crystal, method, remark, mass per unit volume [g/cm3], tensile modulus [GPa], average cation coordination number, bond length (mean) [Å], formation energy per atom (E_form) [eV atom⁻¹]
glassy Al₀.₃₄Hf₀.₃₄Y₀.₃₂OxNy (N/(N+O) = 0.32), r²SCAN+rVV10, a learned potential made the glass, 6.295, 142.241, 5.351, 2.114, -2.919